Simulation summary

When solid W(C12H18)(CO)3 (C12H18 has SMILES Cc1c(C)c(C)c(C)c(C)c1C) (molecular crystal, space group Pbca, 8 formula units per primitive cell, hypothetical packing copied from the Cr analogue) is calculated with r2SCAN+rVV10//rev-vdW-DF2 (remark: the same calculation in rev-vdW-DF2 missed its lab check on differences between like compounds), the electronic energy change on sublimation (no vibrational terms) is 142.7 kJ mol⁻¹ and the latent heat of sublimation at 298 K, estimated by subtracting 2RT from the static energy is 137.7 kJ mol⁻¹. We ran r²SCAN on Ca on Al's site next to interstitial H in α-Al2O3 (R-3c) (charge +1, C1 symmetry, atom: the defect's H, with 1 O and 1 Ca as neighbours) and found that its single-atom spring constant k_max along the stiffest direction with all other atoms clamped is 34.7 eV/Å², its on-site force constant along the intermediate principal axis (all other atoms fixed) is 6.89 eV/Å², its smallest eigenvalue of the on-site force-constant matrix with all other atoms held fixed is 3.44 eV/Å² and its harmonic zero-point energy difference (H minus D) is 95 meV.